Computed values

Calculations on Ti/Nb(100) (single adatom) with r²SCAN+rVV10 (remark: the program warned about an electronic state; functionals disagree on its spin) yield an adatom–Nb bond length (shortest) at the lowest-barrier diffusion transition state of 2.54 Å, a perpendicular height at the transition state for the most favourable hop, referenced to the clean surface's highest atom of 1.33 Å, a q_Bader at the saddle point of the easiest hop of 0.40 e and an absolute value of the Hirshfeld-projected spin moment on the adatom, easiest-hop TS of 0.80 μB.

With ωB97M-V//ωB97X-D3(BJ), we obtain for the gas-phase ion-pair formation e⁻ + YCp2(SH) → YCp(SH)⁺ + Cp⁻ + e⁻ (remark: not checked against measurements) a 0 K thermochemical limit for the reaction of 8.35 eV.

With DFT-r2SCAN, we obtain for an O atom (bonded to 2 Ga and 1 Zn; 3.02 Å from the defect) at interstitial H (charge -1; as a hydroxyl; nearest metals Zn at 2.3 Å, Ga at 2.4 Å, Ga at 2.5 Å, Zn at 2.6 Å and Ga at 3.3 Å) in a-Ga-Zn-O (cation ratio Ga:Zn = 2:1) (remark: not checked against measurements; a learned potential made the glass; it may ionize in a larger cell; metals trap two of the electrons; without the cell's charged background, about 0.2 eV higher per unit of positive charge; with the core hole its sign may differ) an initial-state contribution to the O 1s binding energy shift from the average over O atoms in the defect-free film of 0.18 eV and an initial-state chemical shift of the O 1s XPS binding energy from the same atom's defect-free value of -0.25 eV.

With ωB97M-V/SMD//B3LYP-D4, we obtain for the reaction of aqueous H3PO4 with Ga(OH)2(H2O)-OZn(OH)(H2O)2 (a model cluster for oxides of In, Ga, Zn or Sn, including IGZO and ITO) that breaks the Ga-O bond (direct mechanism with no adduct intermediate, 3 additional explicit waters, etchant concentration 1 mol/L) (remark: this method missed its lab check; includes the metal's uptake of water; the metal may hold too few waters; forms with a further bridge, which can be much lower, were left out) a Gibbs energy change ΔG for forming the prereaction complex from the separated reactants at 25 °C of -59.5 kJ mol⁻¹, a free-energy level of the transition state relative to the separated reactants, Ga-O bond making with Ga-O scission and H transfer, 25 °C of -20.0 kJ mol⁻¹ and a Gibbs energy ΔG of the post-reactive complex relative to the reactants at infinite separation (25 °C) of -67.9 kJ mol⁻¹.

Calculations on layered hexagonal GaN doped with 4.17 cat% Cr, held flat (stress-free, Ga46Cr2N48 SQS supercell, one configuration) with DFT (LDA) (remark: not checked against measurements) yield an E − Ewz of 445.3 meV per formula unit.

With RPBE//r²SCAN+rVV10, we obtain for the removal of one surface atom as SiS(g) on rearranged form of bare C54-TiSi2(001), after adsorbing 15.3 S per nm² (surface unit cell of 1.57 nm²) (remark: not checked against measurements; a rebuilt layer, which a real surface needn't reach; an upper bound) a removal energy of the most easily removed site found, with surface species providing any ligands of 1.94 eV.

With optB88-vdW//rev-vdW-DF2, we obtain for loss of CH3CH(CH2)CH3 from adsorbed Al(CH3CH(CH2)CH3)F2, giving AlF2* + CH3CH(CH2)CH3* on Al-terminated D023-ZrAl3(110) (remark: the same calculation in rev-vdW-DF2 missed its lab check) a reaction barrier measured from the adsorbed reactant of 0.60 eV and an apparent activation energy relative to the gas-phase reactant of -1.61 eV.

With DFT-r2SCAN, we obtain for Y on a Hf site at the (110) twin boundary of monoclinic HfO2 (solute on the Hf sublattice 3.6 Å from the boundary plane, charge state -1, coverage one atom per 1.15 nm²) (remark: not checked against measurements; no finite-size charge correction) an E_seg vs. substitutional solute in bulk HfO2 (E_seg < 0: segregation favored) of -0.14 eV.

Calculations on an O atom (bonded to 2 In and 1 Ga; 2.02 Å from the defect) at interstitial H (charge +1; as a hydroxyl; nearest metals Ga at 2.6 Å, In at 2.7 Å, In at 2.8 Å, In at 2.8 Å and Ga at 3.1 Å) in a-In-Ga-O (cation ratio In:Ga = 2:1) with HSE06 on r²SCAN geometries (remark: such values missed their lab check; a learned potential made the glass) yield a ¹⁷O quadrupole coupling constant (C_Q) of 4.28 MHz.

Calculations on the reaction HI* → H* + I* on Si-terminated CoSi2(111) precovered with 7.2 I per nm² (1.12 nm² cell) with rev-vdW-DF2 (remark: not checked against measurements) yield an energy of reaction with all species adsorbed separately of -0.54 eV.

With PBEsol on HSE06 geometries, we obtain for a Ni_Ti center in rutile TiO2 (charge -2, spin 1, about D2h symmetry, nucleus: O with 3 Ti at 1.94 to 1.97 Å, 4.53 Å from the atom with the most spin, mean of 2 alike) an isotropic hyperfine interaction with the oxygen-17 nucleus of -0.61 MHz, an electron–nuclear dipolar coupling constant T for ¹⁷O (A∥ = A_iso + 2T) of -0.38 MHz, a ¹⁷O quadrupolar coupling constant CQ of 0.99 MHz and an atomic spin population (Voronoi partitioning) of 0.004 electrons.

With DFT-r2SCAN, we obtain for an In atom (neighbours O at 2.08, 2.11, 2.13, 2.31 and 2.41 Å; H at 1.94 Å; nearest metal In at 3.12 Å; 1.94 Å from the defect) at an O vacancy holding two H (charge +2; as one H on metal and a hydroxyl; the missing O was bonded to 3 In and 1 Ga; nearest metals In at 2.1 Å, In at 2.2 Å, Ga at 2.4 Å, In at 2.4 Å and Ga at 3.7 Å) in amorphous In-Ga-Zn-O (In:Ga:Zn = 3:2:1) (remark: not checked against measurements; a learned potential made the glass; without the cell's charged background, about 0.2 eV higher per unit of positive charge; with the core hole its sign may differ) an initial-state contribution to the In 1s binding energy shift from the average over In atoms in the defect-free film of 0.28 eV and an initial-state chemical shift of the In 1s XPS binding energy from the same atom's defect-free value of 0.34 eV.

Calculations on an ordered monolayer of the amine C10H6F17N (R-NH2 → RNH2*, R = 1H,1H,2H,2H-perfluorodecyl) on bare Pd(111) with r²SCAN+rVV10 on rev-vdW-DF2 geometries (remark: this kind of calculation missed its lab check; r2SCAN+rVV10's magnetism here may be an artefact) yield a surface density that minimises the energy per adsorbed molecule (2.54, 3.05 and 3.81 compared) of 2.54 molecules/nm².

Calculations on an O atom (in HO2; bonded to O, and to C of the surface) of reacted O2 (turned into HO2 (with H from the slab, on C)) on 4H-SiC(000-1), with one H on each top C atom (coverage 1.02 per nm²) with HSE06 ΔSCF on r²SCAN+rVV10 geometries (remark: not checked against measurements; other products may be lower; less sure, as electrons probably drifted into a level that the hole pulls down) yield a ΔBE(O 1s) vs. gas-phase H2O (reference O bonded to 2 H) of -3.08 eV.

Calculations on InGaZnO4:Si (R3m) at a doping concentration of 4.9×10²⁰ cm⁻³ (4% of Ga replaced) (crystalline, Ga and Zn in distinct layers, ordered neutral dopants, lattice constants fixed at pristine r2SCAN values, SOC neglected) with DFT-r2SCAN (remark: the same calculation in HSE06 missed its lab check) yield a Drude effective mass in the c direction of the dopant-free host with the same number of electrons in rigid bands of 0.355 m_e and an in-plane (⊥ c) electron optical mass for the rigid-band host at equal carrier concentration of 0.354 m_e.

Calculations on an In atom (bonded to 5 O; to 6 O without the defect; 3.08 Å from the defect) at interstitial H (charge -1; as H on metal; nearest metals Zn at 1.6 Å, Ga at 1.8 Å, In at 2.8 Å, In at 3.1 Å and In at 3.3 Å) in amorphous In-Ga-Zn oxide (In:Ga:Zn = 2:1:2) with LAK on r²SCAN geometries (remark: such values missed their lab check, which had only other elements; a learned potential made the glass; usually not the lowest form at this charge) yield a C_Q (e²qQ/h) of ¹¹⁵In of 223 MHz.

With DFT-PBEsol, we obtain for the band of the antisymmetric Si-C stretch of CH3 bonded to Ru and Si (one mode per cell) at the reacting site before the step SiMe3* → SiMe2* + Me* (earlier: SiMe3(NMe2) dissociates at its bond to NMe2) on bare Ru(0001) surface (1.0 nm² supercell) (remark: not checked against measurements) an IR band intensity per simulation cell (electric field along the surface normal) of 0.0 km/mol.

Calculations on Ca and Ge co-doped wurtzite GaN (12.5% and 12.5% of cation sites, respectively) (stress-free, Ga36Ca6Ge6N48 SQS supercell, one configuration) with DFT-HSE06 (remark: the same calculation in r2SCAN+rVV10 missed its lab check) yield a high-frequency relative permittivity ε∞ perpendicular to c of 5.19 and a high-frequency relative permittivity ε∞ along c of 5.28.

Calculations on Ga on Al's site next to Si on Al's site in alpha-Al2O3 (R-3c) (charge 0, spin 1/2, about C3 symmetry, nucleus: Ga with 3 O at 1.96 Å, part of the defect and with the most spin) with r²SCAN on HSE06 geometries (remark: this charge is never the stable one; the isotropic part lacks core polarization; in a test radical the isotropic part was over 25% off the all-electron value) yield an A_iso(⁶⁹Ga) of 8888 MHz and a Ga-69 dipolar hyperfine constant A_dip (A∥ = A_iso + 2A_dip) of 6.62 MHz.

Calculations on an O atom (bonded to 4 Ga; to 3 Ga without the defect; 2.91 Å from the defect) at an O vacancy (charge 0; the missing O was bonded to 3 Ga; nearest metals Ga at 1.5 Å, Ga at 1.6 Å, Ga at 2.3 Å, Ga at 3.4 Å and Ga at 3.4 Å) in a-Ga-Zn-O (cation ratio Ga:Zn = 5:1) with HSE06 on r²SCAN geometries (remark: such values missed their lab check; a learned potential made the glass) yield a ¹⁷O quadrupole coupling constant (C_Q) of 3.37 MHz.

With HSE06 ΔSCF on r²SCAN geometries, we obtain for a hydroxyl's O at an O vacancy holding two H (charge +2) in amorphous In-Ga-Zn-O (In:Ga:Zn = 4:1:1) (remark: a learned potential made the glass; without the cell's charged background, about 0.2 eV higher per unit of positive charge; some sites aren't minima in HSE06; some sites include a lasting rearrangement of the glass) a ΔEB(O 1s) relative to the O average in the defect-free film (mean of 7 sites) of 1.65 eV, a ΔBE(O 1s) relative to the O mean in the defect-free film (min of 7 sites) of 1.24 eV and an O 1s binding energy minus its mean over O atoms in the defect-free film, highest of 7 sites of 2.05 eV.

Calculations on a Ga vacancy near the Al2O3/In0.5Ga0.5As(110) interface (1.0 Å into the In0.5Ga0.5As from interface 1, the upper (110) face of In0.5Ga0.5As against Al2O3, at a site bonded to 3 As + 1 O, Fermi level at the VBM of In0.5Ga0.5As, against α-Ga) with HISS (remark: one site in one model; the defect moves or rebonds away from this site; not converged with the cell's size; a hybrid's energy for a metal is a doubtful reference; not checked against measurements) yield an E_f (q = +3) of 2.11 eV.

Calculations on an O atom (bonded to 2 In and 2 Zn; 3.26 Å from the defect) at an O vacancy holding one H (charge +1; as H on metal; the missing O was bonded to 2 In, 1 Ga and 1 Zn; nearest metals Ga at 1.8 Å, Zn at 2.3 Å, In at 2.6 Å, In at 2.9 Å and In at 3.1 Å) in amorphous In-Ga-Zn-O (In:Ga:Zn = 3:1:1) with DFT-r2SCAN (remark: not checked against measurements; a learned potential made the glass; without the cell's charged background, about 0.2 eV higher per unit of positive charge; with the core hole its sign may differ) yield an initial-state contribution to the O 1s binding energy shift from the average over O atoms in the defect-free film of 0.28 eV and an initial-state chemical shift of the O 1s XPS binding energy from the same atom's defect-free value of 0.22 eV.

With optB88-vdW on rev-vdW-DF2 geometries, we obtain for an ordered monolayer of the amine C10H6F17N (R-NH2 → RNH2*, R = 1H,1H,2H,2H-perfluorodecyl) on adsorbate-free TiN(100) (coverage 3.74 molecules nm⁻², 2 per surface cell) (remark: this kind of calculation missed its lab check; such changes were mostly too negative; noisy by about 0.05 eV) a work function difference (coated minus uncoated) of -0.17 eV.

Calculations on the aqueous-phase reaction of HF2⁻ with SiH(SiH3)2-SiH3 (Si cluster model) that breaks the Si-Si bond (2 extra explicit H2O, [etchant] = 1 M, associative pathway) with ωB97M-V/C-PCM//B3LYP-D4 (remark: this method missed its lab check) yield a Gibbs energy ΔG of the post-reactive complex relative to the reactants at infinite separation (25 °C) of -52.4 kJ mol⁻¹.

Calculations on a Mo_Ti center in tetragonal SrTiO3 (charge -1, spin 3/2, about C4h symmetry, nucleus: Ti with 6 O at 1.88 to 1.99 Å, 3.9 Å from the atom with the most spin, mean of 6 alike) with PBEsol on HSE06 geometries (remark: not checked against measurements; some of the distortion may be the host's own) yield an e²qQ/h of ⁴⁷Ti of -9.83 MHz.

With DFT-r2SCAN, we obtain for interstitial H near the interface of non-crystalline SiO2 on β-Ga2O3(010) (host a-SiO2, depth from interface 2: 1.6 Å, bonded neighbors: 1 O at q = +1, 1 Ga at q = -1) (remark: one site in one model; its depth differs with its charge; the same calculation in HSE06 missed its lab check) a (+1/-1) CTL referenced to the VBM of β-Ga2O3 of 2.80 eV.

Calculations on a Pca2_1 ZrO2 (001) slab in vacuum (6 cation layers) (polar axis along c, 1×2 supercell, positive face with 2 added OH⁻ and negative face with 2 added H⁺, 1 substitutional Sn on Zr per 53 Å² cell, dopants in the middle layers) with r²SCAN+rVV10 (remark: not checked against measurements) yield an average effective coordination number (ECN) of tin atoms of 6.0, an average bond length d_avg at the Sn site of 2.093 Å, an average Bader charge of Sn of 2.56 e and an average change in host bond vectors far from the dopant sites of 0.01 Å.

With DD-PBE0 on HSE06 geometries, we obtain for a nearest-neighbor Ga_Zr–C_O pair in baddeleyite (ZrO2) (charge +2, spin 1/2, on the O site with 3 Zr at a mean 2.09 Å, about C1 symmetry, nucleus: Zr with 6 O at 2.02 to 2.28 Å and 1 C at 2.68 Å, 2.68 Å from the atom with the most spin) (remark: the isotropic part is numerically unsure by about 3 MHz; the isotropic part lacks core polarization) an a_iso(⁹¹Zr) of 0.62 MHz.

With HSE06 on r²SCAN geometries, we obtain for MgZnO2, Pmc2₁ phase, with 12.5% of Zn replaced by Si (2.6 × 10^21 cm^-3) (ordered alloy host, neutral dopants in a periodic supercell, lattice fixed at undoped r2SCAN values, Cs site, without spin-orbit coupling) (remark: not checked against measurements) a calculated undoped band-gap energy Eg0 of 3.845 eV.

With r²SCAN + T-matrix and Boltzmann transport, we obtain for a Sr_In center in zinc-blende InP (F-43m) ([defect] = 1×10²⁰ cm⁻³, q = -1, ignoring scattering from mobile carriers) (remark: this method missed its lab check on dopants that give free carriers; the defect's scattering is probably a little low) a lattice thermal conductivity κL at room temperature for a boundary mean free path of 20 nm of 3.67 W/(m K), a lattice thermal conductivity κL at room temperature for a boundary mean free path of 100 nm of 7.60 W/(m K) and a lattice thermal conductivity κL at room temperature for a boundary mean free path of 1000 nm of 13.2 W/(m K).

Calculations on an O atom (bonded to 3 Ir of the surface) of the adsorbed product of the step OMe* → O* + CH3* (earlier: OMe is adsorbed alone) on pristine Ir(111) (adsorbed at an areal density of 0.98/nm²) with r²SCAN+rVV10 (remark: the product may have lower forms) yield a minimum adsorbate–substrate bond length d(O–Ir) of 2.03 Å, a largest O(adsorbate)–Ir(surface) bond distance of 2.04 Å and a height above the topmost non-hydrogen atom of the adsorbate-free surface of 1.3 Å.